First-principles data

| compound | symmetry | theory | result |
|---|---|---|---|
| hexagonal SbSc2Te | P63/mmc | r²SCAN+rVV10 | density of states at the Fermi level 0.61 per eV per atom |
| BaPd2AsP | I4/mmm | r²SCAN | mean Bader effective charge Q_B of Ba 1.32 e; mean Bader effective charge Q_B of Pd -0.25 e; mean Bader effective charge Q_B of As -0.47 e; mean Bader effective charge Q_B of P -0.35 e |
| orthorhombic SiSr | Pnma | r²SCAN | ε′(633 nm) 14; imaginary permittivity ε″ at 633 nm 14 |
| tetragonal HfO3Sr | P4/mbm | r²SCAN | modulus of the hafnium nuclear quadrupole coupling e²Qq/h 79.5 MHz; highest NQR transition frequency for Hf 17.0 MHz |
| triclinic C14H10Cl2O2 | P-1 | r²SCAN+rVV10 | V/N 10.2 Å³ per atom |
| Hg3MnTe4 | P-43m | r²SCAN+rVV10 | splitting between the top valence band and the next same-spin band 0.00 eV |
| Hf3Zr3Sn2 | Pmmm | r²SCAN | width of the energy range where the principal components of Re ε differ in sign 0.00 eV; average interband ε₂ between 800 and 2500 nm 45 |
| orthorhombic InNb12Pt3 | Pmmm | r²SCAN | mean Bader effective charge Q_B of Nb 0.59 e; mean Bader effective charge Q_B of Pt -2.08 e; mean Bader effective charge Q_B of In -0.84 e |